Calculated properties

According to PET-OMat-S (machine-learned potential), Co2AgZn in C2/m has an energy of formation of 0.23 eV per atom.

According to SevenNet-l3i5 (machine-learned potential), HfNbVTiSi8 in Cm (periodic 1/1 multilayer) has an energy of formation of -0.51 eV per atom.